[PET-OMat-S (machine-learned potential)] Ni₃Au₂AgPb₂ [Amm2] (remark: without LO-TO splitting): highest optical phonon frequency at Γ = 242 cm-1
[PET-OMat-S (machine-learned potential)] Zr₄RhFe [I422] (remark: without LO-TO splitting): highest optical phonon frequency at Γ = 205 cm-1
[MACE-MPA-0 (machine-learned potential)] Ba₂CaUO₆ [Fm-3m] (remark: without LO-TO splitting): highest optical phonon frequency at Γ = 742 cm-1
[MACE-MPA-0 (machine-learned potential)] InGa₄Sb₅ [Cm] (remark: without LO-TO splitting): highest optical phonon frequency at Γ = 198 cm-1
[MACE-MPA-0 (machine-learned potential)] Ti2InAl [P4/mmm] (remark: without LO-TO splitting): highest optical phonon frequency at Γ = 292 cm-1
[PET-OMAD-S (machine-learned potential)] Au2Zn3Ga3 [R32] (remark: without LO-TO splitting): highest optical phonon frequency at Γ = 257 cm-1
[PET-OMat-S (machine-learned potential)] Co₂CrGaO₆ [R3] (remark: without LO-TO splitting): highest optical phonon frequency at Γ = 655 cm-1
[hybrid DFT (HSE06)] Cd₄ZnGaN₂ [P-6m2] (remark: without LO-TO splitting): highest optical phonon frequency at Γ = 358 cm-1